First-principles data

Calculations on CuCo2Ni (Pmm2) with PBE yield an average volume per atom of 11.2 Å³/atom.
With PET-MAD-S 1.6 (machine-learned potential), we obtain for CdPbTe2 (#166) an average volume per atom of 31.5 Å³/atom.